Simulation summary

With r2SCAN on HSE06 geometries, we obtain for a Ni-for-Al substitution in wurtzite aluminum nitride (P6_3mc) (charge 0, spin 3/2, about C3v symmetry, nucleus: N with 4 Al at 1.89 to 1.90 Å, 4.78 Å from the atom with the most spin, mean of 9 alike) an e²Qq/h (¹⁴N) of -0.03 MHz and a local spin population from Voronoi analysis of 0.011 electrons.